NiAl in Pm-3m, No. 221, kink in a ledge lying along [1-11] on the (110) surface plane, unreconstructed (10 7 -2) surface, kinks 11.6 Å apart, terraces 8.5 Å wide, kink with Δn_Al = −0.5 relative to the stoichiometric crystal and terraces by PBEsol (remark: not checked against measurements; not converged with the slab's thickness or the k-mesh; negative in at least one functional, perhaps from numerical error or the kinks' interaction; depends on the convention for the step's length, here its perpendicular projection) => kink formation energy at chemical potentials midway between the pure elements' limits 712 meV